Calculated properties

With r2SCAN+rVV10, we obtain for a lone O2 molecule on free-standing graphene with a one-ring nanopore of six missing atoms (in a dissociated chemisorbed configuration) (remark: one such state, which may not be the lowest) a distance of its centre of mass from the sheet's mid-plane of 0.00 Å, a lateral distance of its centre of mass from the defect's centre of 0.82 Å, a Bader charge of the molecule's atoms together of -1.96 e, a shortest distance from the molecule's O to the sheet's C of 1.44 Å, a O-O distance between the molecule's formerly bonded atoms of 2.989 Å and a largest displacement of an atom of the sheet of 0.32 Å.